Calculated properties

Task: estimate the DFT-HSE06 result for Hg2TeCl2 (P21/m).
Answer: calculated Eg^dir 2.69 eV

Q: What does DFT-HSE06 give for cinnabar-type HgO?
A: The calculated Eg^dir is 2.61 eV.

Q: What does r²SCAN+rVV10 give for PbThF6 (P-6m2)?
A: The calculated Eg^dir is 4.36 eV.

Task: estimate the r²SCAN+rVV10 result for the nickel palladium bromide Ni2PdBr6 (P-3m1).
Answer: calculated Eg^dir 0.94 eV

Q: What does DFT-r2SCAN give for CuAu3S2 (R-3m)?
A: The calculated Eg^dir is 2.14 eV.

Q: What does DFT-r2SCAN give for Bi2Cl2O4Th (I4/mmm)?
A: The calculated Eg^dir is 3.30 eV.

Q: What does r²SCANh give for the iron oxide FeO (R-3m)?
A: The calculated Eg^dir is 1.81 eV and the ρ_calc is 6.03 g/cm^3.
Measurements on FeO (wüstite, NaCl type, Fm-3m) find a density of 5.7 g/cm³ (iron-deficient Fe1-xO).

Task: estimate the r²SCAN+rVV10 result for the potassium vanadium chloride KVCl3 (Pnma).
Answer: calculated Eg^dir 2.67 eV

Q: What does DFT-r2SCAN give for the potassium lead vanadium oxide KPbVO4 (P2_1) (spin-paired calculation)?
A: The calculated Eg^dir is 3.65 eV.

Q: What does DFT-HSE06 give for NaCrTc2O6 (Cm)?
A: The calculated Eg^dir is 2.90 eV and the ρ_calc is 4.51 g/cm^3.

Task: estimate the DFT-HSE06 result for the magnesium beryllium selenide MgBeSe2 (Cmmm).
Answer: calculated Eg^dir 3.90 eV, ρ_calc 3.52 g/cm^3 and formation energy ΔEcp relative to the most competing phases 98 meV atom⁻¹

Q: What does DFT-HSE06 give for layered perovskite F4MgRb2?
A: The calculated Eg^dir is 8.74 eV.

Q: What does DFT-r2SCAN give for the cesium gold fluoride CsAu2F7 (C2/c)?
A: The calculated Eg^dir is 2.62 eV.

Q: What does DFT-r2SCAN give for C2CuN2Tl (P2_1/c)?
A: The calculated Eg^dir is 2.36 eV.

Q: What does DFT-r2SCAN give for CaWO4 (I41/a)?
A: The calculated Eg^dir is 4.60 eV.

Task: estimate the r²SCAN+U result for MnFeF4 (C2/m).
Answer: calculated Eg^dir 2.58 eV

Task: estimate the HSEsol result for the thallium chloride TlCl (Pm-3m).
Answer: calculated Eg^dir 2.58 eV, ρ_calc 7.35 g/cm^3 and formation energy ΔEcp relative to the most competing phases 9 meV atom⁻¹
Experiment gives it a smallest direct gap of 3.42 eV and a density of 7 g/cm³ (288 to 298 K).

Task: estimate the DFT-HSE06 result for La2HfSe5 (Pnma).
Answer: calculated Eg^dir 1.43 eV and calculated fundamental gap including spin–orbit effects 1.31 eV

Task: estimate the DFT-PBE result for Cs3TaTe4 (Cmc21).
Answer: calculated Eg^dir 1.66 eV

Q: What does DFT-HSE06 give for the yttrium iodide YI3 (R-3)?
A: The calculated Eg^dir is 3.92 eV.

Q: What does DFT-HSE06 give for the actinium chloride AcCl3 (P6_3/m)?
A: The calculated Eg^dir is 6.38 eV.

Q: What does DFT-HSE06 give for the potassium cobalt oxide K6Co4O11 (C2/m)?
A: The calculated Eg^dir is 3.02 eV and the ρ_calc is 2.84 g/cm^3.

Task: estimate the DFT-r2SCAN result for AlMg4SbTe4 (P3m1).
Answer: calculated Eg^dir 1.81 eV

Task: estimate the DFT-HSE06 result for the potassium thorium tantalum nitride KThTa2N5 (P4/mmm).
Answer: calculated Eg^dir 0.68 eV